DFT results

PET-MAD-S 1.6 (machine-learned potential) gives hexagonal Ti3MgN2 (P6_3/mmc) a minimum optical phonon frequency ω_min at the Γ point (imaginary modes negative) of 50.08 1/cm.
PET-MAD-S 1.6 (machine-learned potential) gives NaK3TiS4 (P-43m) a minimum optical phonon frequency ω_min at the Γ point (imaginary modes negative) of -79.57 1/cm.
PBEsol gives HgCd4STe4 (R3m) a minimum optical phonon frequency ω_min at the Γ point (imaginary modes negative) of 17.94 1/cm.
PBEsol gives monoclinic Rb5TlC2O6F2 (Pm) a minimum optical phonon frequency ω_min at the Γ point (imaginary modes negative) of -62.70 1/cm, a direction-averaged optical dielectric constant of 2.700 and a directionally averaged long-wavelength refractive index of 1.643.
r2SCAN gives chalcopyrite AGSe (I-42d) (+0.8% uniaxial strain along [110]) a minimum optical phonon frequency ω_min at the Γ point (imaginary modes negative) of 24.74 1/cm.
r2SCAN gives tetragonal NaLiTeO4 (I-4) a minimum optical phonon frequency ω_min at the Γ point (imaginary modes negative) of 142.8 1/cm.
PBEsol predicts that monoclinic TaPt5 (C2/m) (-1.5% biaxial strain in the (001) plane) has a minimum optical phonon frequency ω_min at the Γ point (imaginary modes negative) of 107.3 1/cm.
PBEsol predicts that Gd3AlC (Pm-3m) (-2.4% biaxial strain in the (001) plane) has a minimum optical phonon frequency ω_min at the Γ point (imaginary modes negative) of 42.04 1/cm.
PET-MAD-S 1.6 (machine-learned potential) gives trigonal Ca2NH (calcium nitride hydride) (P-3m1) a minimum optical phonon frequency ω_min at the Γ point (imaginary modes negative) of 181.0 1/cm.
PET-OMat-S (machine-learned potential) gives tetragonal VMo2 (I4/mmm) a minimum optical phonon frequency ω_min at the Γ point (imaginary modes negative) of 197.9 1/cm.
Experimentally, La2Zr2O7 (pyrochlore, Fd-3m) has a thermal conductivity of 1.56 W/(m K). PBEsol gives monoclinic La2Zr2O7 (lanthanum zirconate) (C2/m) a minimum optical phonon frequency ω_min at the Γ point (imaginary modes negative) of 82.93 1/cm, an average lattice thermal conductivity at room temperature of 5.080 W m⁻¹ K⁻¹ and a Tr(κL)/3 at room temperature with zero isotopic mass variance of 5.087 W m⁻¹ K⁻¹.
MACE-MPA-0 (machine-learned potential) gives trigonal Ga4In2PSb5 (P3m1) (+1.2% biaxial strain in the (11-20) plane) a minimum optical phonon frequency ω_min at the Γ point (imaginary modes negative) of 25.20 1/cm.
r2SCAN gives rhombohedral Ti3C (R-3c) (on the lattice of Ti3O) a minimum optical phonon frequency ω_min at the Γ point (imaginary modes negative) of -79.33 1/cm.
r2SCAN predicts that Ga5Al3Sb4As4 (Amm2) has a minimum optical phonon frequency ω_min at the Γ point (imaginary modes negative) of 52.56 1/cm.
MACE-MPA-0 (machine-learned potential) gives orthorhombic MgY2Rh2 (Immm) (at 1.5 GPa) a minimum optical phonon frequency ω_min at the Γ point (imaginary modes negative) of 94.58 1/cm.
PBEsol predicts that trigonal NaCaLaF6 (P3) (-2% biaxial strain in the (0001) plane) has a minimum optical phonon frequency ω_min at the Γ point (imaginary modes negative) of 96.33 1/cm, a direction-averaged optical dielectric constant of 2.524, a directionally averaged long-wavelength refractive index of 1.589 and a linear birefringence (e-ray index minus o-ray index) of 0.028.